When a (100) slab of ordered ZrIn₀.₅Al₀.₅ (space group I-4m2, no. 119) (10.4 Å film) is calculated with LDA, the WF is 4.08 eV.
We ran HSE12s on a (100) slab of Ba₂In₃Bi₂ (space group C2/m, no. 12) (11.5 Å film) and found that its WF is 3.33 eV.
We ran r2SCAN on a (100) slab of RuIn₃ (space group P4₂/mnm, no. 136) (10.5 Å film) and found that its WF is 4.07 eV.
We ran PBEsol on a thin film exposing the (11-20) face of ordered W₀.₅Mo₀.₅Ge (about 10 Å thick, with As for the outermost Ge) and found that its WF is 4.38 eV.
When a (10-10) slab of TaIrAl (space group P-62m, no. 189) (19.3 Å film) is calculated with LDA, the WF is 4.51 eV.
When a (100) slab of Rh₂AgGa₂ (space group P4/mbm, no. 127) (3.5 Å film) is calculated with r2SCAN+D3(BJ)-ATM, the WF is 4.25 eV.
We ran r2SCAN on a (11-20) film of PtAu3 (about 7 Å thick ({110} on the underlying cubic axes), with Ni for the outermost Au) (remark: doubtful) and found that its WF is 4.50 eV.
When bismuth at the selenium position (Bi_{Se}) (site 1 of 4) in a sheet of ordered Hf₀.₅Zr₀.₅SSe (1 in 12) is calculated with SOGGA, the WF is 5.30 eV.
We ran r2SCAN on a (110) slab of ZrAg₂In (space group P4mm, no. 99) (4.5 Å film) and found that its WF is 4.13 eV.
When a (111) slab of Sc₆Ga₂N (space group Fm-3m, no. 225) (20.1 Å film) is calculated with HSE06, the WF is 3.86 eV.
We ran r2SCAN on a (001) slab of Pd₂Au₂AgCu₂ (space group C2/m, no. 12) (5.9 Å film) (remark: doubtful) and found that its WF is 4.60 eV.
When a thin film exposing the (11-20) face of ordered Ba₀.₅Sr₀.₅CuSi (about 8 Å thick) is calculated with AM05, the WF is 2.72 eV.